According to r²SCAN+U, AgAsO5V (space group C2/c) has a max. atomic-sphere spin moment ms of 0.84 μ_B and an altermagnetic stabilisation energy, min E_other − min EAM of -9.0 meV per magnetic atom.